* La2Ti3O9 (space group C2/m, monoclinic): HSE06 computed band gap with spin-orbit coupling 3.56 eV
* LaSc15In32O72 (space group P3, trigonal): HSE06 computed band gap with spin-orbit coupling 3.92 eV
* Mg16ZrTi7O32 (space group C2, monoclinic): r²SCANh computed band gap with spin-orbit coupling 4.96 eV, density 3.66 g/cm³, energy above competing phases 15 meV/atom
* La24BiIn7O48 (space group Cm, monoclinic): r²SCANh computed band gap with spin-orbit coupling 3.35 eV, density 6.45 g/cm³, energy above competing phases 34 meV/atom
* LiAg7Cd16Al8S32 (space group I-42m, tetragonal): r²SCANh computed band gap with spin-orbit coupling 2.49 eV, density 4.26 g/cm³, energy above competing phases 1 meV/atom
* Zn16SnSi7O32 (space group I-4): r²SCANh computed band gap with spin-orbit coupling 3.99 eV, density 4.84 g/cm³, energy above competing phases 40 meV/atom
* ordered Hf0.875Ti0.125O2 (space group P1, triclinic): HSE06 computed band gap with spin-orbit coupling 4.89 eV, density 9.73 g/cm³, energy above competing phases 46 meV/atom
* HfZr7V16O56 (space group R-3): HSE06 computed band gap with spin-orbit coupling 4.06 eV
* Y17Bi6GaO36 (space group P1, triclinic): r²SCANh computed band gap with spin-orbit coupling 3.37 eV, density 6.22 g/cm³
* ZrTi7Nb8Sb8O48 (space group P1, triclinic): r²SCANh computed band gap with spin-orbit coupling 3.32 eV, density 5.44 g/cm³, energy above competing phases 12 meV/atom
* Sr24Sb7(BO3)8As (space group P-3m1): r²SCANh computed band gap with spin-orbit coupling 2.91 eV, density 4.35 g/cm³, energy above competing phases 1 meV/atom
* BiAl7V24O72 (space group P-1, triclinic): HSE06 computed band gap with spin-orbit coupling 3.36 eV